First-principles data

compound & system & theory & d_avg(Cr–N) [Å] & shortest intermolecular H···H distance [Å] & minimum intermolecular C–H distance [Å] & shortest intermolecular C···C distance [Å] \\
\hline
solid Cr(hmds)2(tmeda) & molecular crystal in the C2/c structure, primitive cell of 4 formula units & rev-vdW-DF2 & 2.151 & 2.17 & 2.79 & 3.59 \\